First-principles data

orthorhombic molybdenum carbide Mo₂C (010) in Pnnm, 7.8 Å slab; hybrid DFT (HSE06) (remark: doubtful: it includes the strain energy of another functional's geometry); surface energy σ 3.3 J/m^2
BaCaLa in P4/nmm, (100) surface, 9.8 Å film; DFT (r2SCAN); N(E) within ~0.2 eV of E_F 1.597 states/eV per atom
TiPt in Pnma, (001) surface, 8.2 Å film; DFT (PBEsol); surface energy σ 2.2 J/m^2
D022 TaPd3 in I4/mmm, Be substituting for Pd (site 2 of 2), 1 in 27; DFT (PBEsol); N(E) within ~0.4 eV of E_F 0.410 states/eV per atom
orthorhombic AgHgSBr in Pmma, Te at the S position, 1/8 substitution; DFT (r2SCAN); unit-cell parameter a 9.637 Å; unit-cell edge length b 4.717 Å; length of lattice vector c 9.734 Å; mean dopant-site bond length (CN = 4) 2.710 Å; volume change per atom 1.761 %
monoclinic CaP₂O₄H₄ in C2/c, Cl at the O position (2-fold site), 1/16 substitution; r2SCAN+D3(BJ); unit-cell parameter a 15.26 Å; unit-cell edge length b 5.809 Å; length of lattice vector c 6.594 Å; average distance from the impurity site to its closest neighbour 2.479 Å; volume change per atom 5.594 %
orthorhombic Fe₄RhNi₃ intermetallic in Pmma, Ir at the Rh position, 1/4 substitution; DFT (PBEsol); N(E) within ~0.4 eV of E_F 1.144 states/eV per atom; spin polarisation near the Fermi level -5.85 %; M_tot per cell 48.54 Bohr magnetons; largest on-site spin moment 2.585 Bohr magnetons
tetragonal europium cobalt germanide EuCoGe₃ (100) in I4mm, 6.4 Å slab; DFT (PBEsol); calculated band gap E_g 0.0 eV
trigonal niobium boride NbB₂ in P3̄m1; DFT (PBEsol); N(E) within ~0.4 eV of E_F 0.338 states/eV per atom
TiCo2Cu in P4/mmm, neutral Co vacancy, 32-atom cell, from the pure elements; r2SCAN+rVV10 (remark: doubtful); ΔE_f 1.7 eV
orthorhombic sodium calcium vanadium oxide NaCaVO₄ in Cmcm, Nb at the vanadium position, 1/4 substitution; r2SCAN+D3(BJ); ΔE_sub -0.2 eV
monoclinic La₈Ag₂Al intermetallic in C2/m; hybrid DFT (HSE06); calculated band gap E_g 0.0 eV